crystal	method	remark	result
the reaction Al(CH3)2Cl2* → Al(CH3)Cl2* + CH3* on Al/Ru-terminated RuAl(110)	rev-vdW-DF2	further bonds break past the saddle	Al-C distance in the transition state (breaking bond) 2.65 Å; magnitude of the transition state's imaginary frequency (rigid slab) 58 cm-1; net Bader charge on the adsorbate in the transition state -0.50 e; zero-point correction to the forward barrier 0.00 eV
the reaction Al(CH2CHCH2)(C2H5)* → Al(C2H5)* + CH2CHCH2* on Al-terminated Ni2Al3(10-11)	rev-vdW-DF2	the saddle has no imaginary mode on a rigid slab	Al-C distance in the transition state (breaking bond) 2.73 Å; net Bader charge on the adsorbate in the transition state -1.71 e; zero-point correction to the forward barrier -0.01 eV